Computed values

* H_i in a supercell of a-Ta<sub>2</sub>O<sub>5</sub> between TiN(001) electrode slabs with an added 5.2 O per nm², 3.3 Å into the electrode, measured from interface 1, 8.6×10¹³/cm²: PBEsol (remark: one site in one model) Bader charge on H -0.34 e